Crystal  Space group  System  Functional  Work function [eV]
NbCoPb  F-43m  (1 1 0) face, 4.2-Å-thick slab  DFT-LDA  4.43
titanium monosilicide  -  thin film exposing the (010) face, ≈7 Å thick, Si → C substitution at the outermost Si sites  AM05  2.29